Simulation summary

Task: estimate the PBEsol result for a (100) slab of tetragonal W₃Si₄ (#139) (7.9 Å thick layer).
Answer: DOS near EF (about ±0.2 eV) 0.562 states/eV per atom

Q: What does AM05 give for Se substituting for Cd (Se_Cd) in cubic CdO (cadmium oxide) (#225) (1 of 16 replaced)?
A: The DOS near EF (about ±0.4 eV) is 0.070 states/eV per atom.